Simulation summary

compound & space group & functional & r2SCAN band gap without spin-orbit coupling [eV] \\
\hline
La4Si2O7Se3 & I41/amd & r2SCAN & 2.71 \\